{"formula": "LaAuCd", "sg": "P-62m", "xc": "GGA-PBE", "enthalpy of formation [eV atom⁻¹]": -0.68}
{"formula": "KCeGeSe4", "sg": "P21", "xc": "r²SCAN", "enthalpy of formation [eV atom⁻¹]": -1.35}
{"formula": "Fe2AlS4", "sg": "Fd-3m", "xc": "r²SCAN", "enthalpy of formation [eV atom⁻¹]": -0.73}
{"formula": "Gd2MnO5", "sg": "C2/m", "xc": "GGA-PBE", "enthalpy of formation [eV atom⁻¹]": -2.86}
{"formula": "NaRhPb4", "sg": "I4/mcm", "xc": "r²SCAN", "enthalpy of formation [eV atom⁻¹]": -0.17}
{"formula": "TiMn3Fe3P4", "sg": "P-6m2", "xc": "r²SCAN", "enthalpy of formation [eV atom⁻¹]": -0.60}
{"formula": "Sb2O3", "sg": "R3m", "experiment": "Sb2O3 (phase not stated): formation enthalpy -168.4 kcal/mol, or -1.461 eV/atom (298 K)", "xc": "r2SCAN+D4", "enthalpy of formation [eV atom⁻¹]": -1.28}
{"formula": "Na3SbO4", "sg": "P2/c", "experiment": "Na3SbO4 (phase not stated): formation enthalpy -346.4 kcal/mol", "xc": "GGA-PBE", "enthalpy of formation [eV atom⁻¹]": -1.62}
{"formula": "Li2IrPb", "sg": "F-43m", "xc": "r²SCAN", "enthalpy of formation [eV atom⁻¹]": -0.22}
{"formula": "BaSiB2O6", "sg": "P2_1/c", "xc": "r²SCAN", "enthalpy of formation [eV atom⁻¹]": -2.94}
{"formula": "AgBi3Te3S2", "sg": "R3m", "xc": "GGA-PBE", "enthalpy of formation [eV atom⁻¹]": -0.24}
{"formula": "Sr2ScOsO6", "sg": "P-1", "xc": "r²SCAN", "enthalpy of formation [eV atom⁻¹]": -2.79}
{"formula": "Lu3GaGe", "sg": "Pmc2_1", "xc": "r²SCAN", "enthalpy of formation [eV atom⁻¹]": -0.72}
{"formula": "Mn3Ni4Al", "sg": "R-3m", "xc": "r²SCAN", "enthalpy of formation [eV atom⁻¹]": -0.38}
{"formula": "K2TaNbSe6", "sg": "Cm", "xc": "r2SCAN+rVV10", "enthalpy of formation [eV atom⁻¹]": -1.09}
{"formula": "Rb3Fe2Cl9", "sg": "P-3m1", "xc": "r2SCAN+U", "enthalpy of formation [eV atom⁻¹]": -1.61}
{"formula": "Sr2Cr3NiAs4", "sg": "C2/m", "xc": "r²SCAN", "enthalpy of formation [eV atom⁻¹]": -0.69}
{"formula": "CsBaBi", "sg": "F-43m", "xc": "r2SCAN+rVV10", "enthalpy of formation [eV atom⁻¹]": -0.77}
{"formula": "LiPtIn", "sg": "Fdd2", "xc": "r²SCAN", "enthalpy of formation [eV atom⁻¹]": -0.59}
{"formula": "Cr3GeC", "sg": "Cmcm", "case": "without spin polarization", "xc": "r²SCAN", "enthalpy of formation [eV atom⁻¹]": 0.12}
{"formula": "La4Co3O10", "sg": "I4/mmm", "xc": "r²SCAN", "enthalpy of formation [eV atom⁻¹]": -2.70}
{"formula": "LaBiV2O8", "sg": "I-4m2", "xc": "r2SCAN+rVV10", "enthalpy of formation [eV atom⁻¹]": -2.73}
{"formula": "BaBi2F8", "sg": "C2/m", "xc": "HSE", "enthalpy of formation [eV atom⁻¹]": -2.90}
{"formula": "Cr3O8", "sg": "P-1", "xc": "HSE", "enthalpy of formation [eV atom⁻¹]": -1.43}
{"formula": "CrP2", "sg": "Pnnm", "case": "without spin polarization", "xc": "r2SCAN+rVV10", "enthalpy of formation [eV atom⁻¹]": -0.15}
{"formula": "MgFe3As2", "sg": "P4mm", "xc": "r²SCAN", "enthalpy of formation [eV atom⁻¹]": -0.17}
{"formula": "TlGd3O6", "sg": "C2/m", "xc": "r²SCAN", "enthalpy of formation [eV atom⁻¹]": -2.98}
{"formula": "K2Au3Tl", "sg": "P6_3/mmc", "xc": "r²SCAN", "enthalpy of formation [eV atom⁻¹]": -0.23}
{"formula": "MgMnF4", "sg": "I41md", "xc": "r2SCAN+U+rVV10", "enthalpy of formation [eV atom⁻¹]": -3.39}
{"formula": "Li2Be(CO3)2", "sg": "C2", "xc": "PBE0", "enthalpy of formation [eV atom⁻¹]": -1.93}
{"formula": "Re2CoRu", "sg": "Pmm2", "xc": "r²SCAN", "enthalpy of formation [eV atom⁻¹]": -0.01}
{"formula": "CeIr2BeSi", "sg": "P4/nmm", "xc": "GGA-PBE", "enthalpy of formation [eV atom⁻¹]": -0.84}